DFT results

SevenNet-l3i5 (machine-learned potential) predicts that In2GaAlO6 in P-6m2 (at 9 GPa) has an atomic volume of 11.1 Å3/atom.